formula; symmetry; system; functional; mean outward displacement of first-shell atoms from the defect site [Å]; maximum displacement of a host atom from its unrelaxed position [Å]
tetragonal CuRh2Se4; I41/amd; neutral Se vacancy (VSe), 28 atoms per supercell; r²SCAN; 0.172; 0.487
hexagonal As2CCa2Y2; P-6m2; neutral C vacancy (VC), 28 atoms per supercell; PBEsol; 0.135; 0.170
Be3ZnO4; I-42m; neutral Zn vacancy, under +0.5% of biaxial strain in the (001) plane, 40-atom cell; PBEsol; 0.033; 0.055
GeSiO4; Pmmm; neutral Si-on-Ge antisite (site 2 of 2), 36-atom cell; PBEsol; -0.067; 0.081